DFT results

HSE06 predicts that hexagonal MnHf6As2 [P-62m] has a calculated bandgap of 0.0 eV. LDA predicts that RuCo2NiPtAl5 [Amm2] has a calculated bandgap of 0.0 eV. HSE06+D3 gives monoclinic ZrHf3S8 [P2/m] a calculated bandgap of 1.8 eV. DD-r2SCANH predicts that monoclinic C18H8N4O2 [C2/m] (at 1.5 GPa) has a calculated bandgap of 3.6 eV.